{"formula": "trivalent silicon defect bonded to three oxygen atoms near the SiO2/Si(001) interface in model 3", "case": "3.6 Å into the amorphous SiO2 from interface 2, total charge +1, reaction: Si-H + H on an anion → bare Si + H2", "xc": "HSE06 + transition-state theory with a kT/h prefactor", "remark": "one path at one site in one model; this method missed its lab check", "lg(kf/s⁻¹), ZPE-corrected, at 125 °C": 5.3, "lg(kf/s⁻¹), ZPE-corrected, at 400 °C": 8.6, "log10 of the ZPE-corrected reverse rate constant in s⁻¹ at 125 °C": 8.6, "log10 of the ZPE-corrected reverse rate constant in s⁻¹ at 400 °C": 10.6}
{"formula": "Si dangling bond backed by two C and one N near the nitrided SiO2/4H-SiC(11-20) interface", "case": "0.6 Å into the 4H-SiC from interface 2, total charge 0, reaction: Si• + H2O → Si-OH + H", "xc": "r2SCAN+rVV10 + transition-state theory with a kT/h prefactor", "remark": "one path at one site in one model; the bonds that change differ from those named; an end point may not be fully relaxed; the reactants have a lower arrangement; not checked against measurements", "lg(kf/s⁻¹), ZPE-corrected, at 125 °C": 4.6, "lg(kf/s⁻¹), ZPE-corrected, at 400 °C": 8.2}